Computed values

## WRh₄ (I4/m, tetragonal)
PBEsol results
formation energy: -0.16 eV per atom

## Sc2NiAl (P4/mmm), on the lattice of Sc2NiIn
r2SCAN results
calculated band gap: 0.00 eV